We ran HISS on Mg on Si's site next to interstitial Li in alpha-quartz SiO2 (P3221) (net spin 1 μB at charge 0 and 0 μB at charge -1) (remark: such values missed their lab check) and found that its energy released on relaxing charge state 0 from the equilibrium geometry of charge state -1 to its own is 1.44 eV, its mean number of phonons emitted (Huang–Rhys factor) on relaxing in charge state 0 from the charge -1 geometry is 28, its effective harmonic phonon energy of the q = 0 potential energy curve in the 0/-1 configuration coordinate diagram is 44 meV, its energy released on relaxing charge state -1 from the equilibrium geometry of charge state 0 to its own is 1.61 eV, its mean number of phonons emitted (Huang–Rhys factor) on relaxing in charge state -1 from the charge 0 geometry is 28 and its effective harmonic phonon energy of the q = -1 potential energy curve in the 0/-1 configuration coordinate diagram is 51 meV.

We ran DD-r2SCAN on As substituting for Ga (AsGa) in β-gallium oxide (C2/m) (gallium site having 6 oxygen neighbours, mean distance 2.00 Å, excess of spin-up over spin-down worth 1 μB at charge +1 and 0 μB at charge 0, charge +1 relaxed to a metastable form) (remark: one charge is never the lowest (negative U); such values missed their lab check) and found that its energy released on relaxing charge state +1 from the equilibrium geometry of charge state 0 to its own is 1.38 eV, its mean number of phonons emitted (Huang–Rhys factor) on relaxing in charge state +1 from the charge 0 geometry is 34, its effective harmonic phonon energy of the q = +1 potential energy curve in the +1/0 configuration coordinate diagram is 36 meV, its energy released on relaxing charge state 0 from the equilibrium geometry of charge state +1 to its own is 1.42 eV, its mean number of phonons emitted (Huang–Rhys factor) on relaxing in charge state 0 from the charge +1 geometry is 39 and its effective harmonic phonon energy of the q = 0 potential energy curve in the +1/0 configuration coordinate diagram is 32 meV.

When Se substituting for O (SeO) in bixbyite indium oxide (total magnetization (μB): 1 for q = +1, 0 for q = 0) is calculated with HSE06 (remark: one charge is never the lowest (negative U); such values missed their lab check), the energy released on relaxing charge state +1 from the equilibrium geometry of charge state 0 to its own is 0.89 eV, the mean number of phonons emitted (Huang–Rhys factor) on relaxing in charge state +1 from the charge 0 geometry is 39, the effective harmonic phonon energy of the q = +1 potential energy curve in the +1/0 configuration coordinate diagram is 19 meV, the energy released on relaxing charge state 0 from the equilibrium geometry of charge state +1 to its own is 1.27 eV, the mean number of phonons emitted (Huang–Rhys factor) on relaxing in charge state 0 from the charge +1 geometry is 51 and the effective harmonic phonon energy of the q = 0 potential energy curve in the +1/0 configuration coordinate diagram is 22 meV.

When Be on Si's site in 3C-SiC (F-43m) (net spin 1 μB at charge -1 and 0 μB at charge -2) is calculated with HISS (remark: such values missed their lab check), the energy released on relaxing charge state -1 from the equilibrium geometry of charge state -2 to its own is 0.75 eV, the mean number of phonons emitted (Huang–Rhys factor) on relaxing in charge state -1 from the charge -2 geometry is 12, the effective harmonic phonon energy of the q = -1 potential energy curve in the -1/-2 configuration coordinate diagram is 57 meV, the energy released on relaxing charge state -2 from the equilibrium geometry of charge state -1 to its own is 0.89 eV, the mean number of phonons emitted (Huang–Rhys factor) on relaxing in charge state -2 from the charge -1 geometry is 12 and the effective harmonic phonon energy of the q = -2 potential energy curve in the -1/-2 configuration coordinate diagram is 73 meV.